DFT results

[SCAN+rVV10] niobium disulfide (#12): atomic volume = 19.4 Å³ per atom
[r²SCAN] Pt₄ZnCuAl₂ (#65): atomic volume = 14.0 Å³ per atom
[optB88-vdW] YAgSe₂ (#113): orientationally averaged effective hole mass (harmonic average) = 0.557 m0
[r²SCAN] Cd₇ZnTe₈ (#156): crystal density = 5.644 g/cm^3, average nearest-neighbor distance = 2.803 Å, cell parameter a = 4.589 Å, unit-cell edge length c = 30.21 Å, mean distance d_avg of the 4 nearest atoms from the Te site = 2.818 Å
[PBEsol] Y₂Ir₂Cu (#71): electronic density of states near the Fermi level (within about 0.2 eV) = 0.609 states/eV per atom
[PET-OMat-S (machine-learned potential)] VB₃ (#166): bulk modulus B_0 = 237 GPa
[PBEsol+DMFT] Sc6Co2Ni3Pt (I4mm): largest screened d-shell local moment in the paramagnetic phase = 0.296 μB, maximum equal-time d-shell moment = 1.430 μB, m*/m_band = 1.316
[r2SCAN+SOC] Ti3C2N (P-3m1): enthalpy of formation = -1.38 eV/atom
[PBEsol] RbBiSe₂ (#166) (remark: doubtful): orientationally averaged effective hole mass (harmonic average) = 0.731 m0
[HSE06] BaNbBiO6 (P312): bulk modulus B_0 = 83 GPa
[AFQMC] BiSbTe₂I₂ (#6): atomisation energy per atom = 2.488 eV/atom
[HSE06] HfPd₆In (#123): atomic volume = 15.9 Å³ per atom